First-principles data

PdCd in P4/mmm by r²SCAN => density 10.75 g/cm³, energy above competing phases -51 meV/atom, cohesive energy 3.05 eV/atom, states at Fermi level 0.23 per eV per atom
Cu2Al3 in P-3m1, #164 by r²SCAN => density 4.75 g/cm³, energy above competing phases 30 meV/atom, cohesive energy 3.90 eV/atom, states at Fermi level 0.19 per eV per atom
CuAlTe2 in Cmmm by r²SCAN => density 4.97 g/cm³, cohesive energy 3.37 eV/atom [expt.: CuAlTe2 (chalcopyrite, I-42d): density = 5.5 g/cm³]
Ag3VS4 in I-42m, #121 by r²SCAN => density 4.71 g/cm³, energy above competing phases 11 meV/atom, cohesive energy 3.62 eV/atom
Na4Th3Te8 in R-3m, #166 by r2SCAN+rVV10 => density 5.80 g/cm³, energy above competing phases 68 meV/atom, cohesive energy 4.21 eV/atom
Ca2PN3 in Cmc21 by r²SCAN => density 3.08 g/cm³, cohesive energy 4.88 eV/atom
Ba16Mn16O41 in C2/m by r2SCAN+U => density 6.09 g/cm³, energy above competing phases 34 meV/atom, states at Fermi level 0.09 per eV per atom
LaScSi in I4/mmm, #139 by r²SCAN => density 4.57 g/cm³, energy above competing phases -30 meV/atom, states at Fermi level 0.55 per eV per atom